compound  symmetry  system  theory  result
V8S7  Pm  -  DFT (r2SCAN)  E_f -1.1 eV per atom
cubic perovskite VSrO3  -  bands: r2scan, kelvin: 600  r2SCAN+DMFT on the frontier bands at 600 K, paramagnetic  paramagnetic gap from DMFT on the frontier bands 0.0 eV